At the DD-PBE0 on HSE06 geometries level, B on Al's site next to a vacancy of Al in wurtzite AlN (space group P63mc) (charge -1, spin 1, about C1 symmetry, nucleus: Al with 4 N at 1.87 to 1.93 Å, 3.02 Å from the atom with the most spin) shows a quadrupole coupling constant CQ(²⁷Al) of 5.37 MHz and an integrated spin magnetization in the atom's Voronoi volume of 0.001 electrons.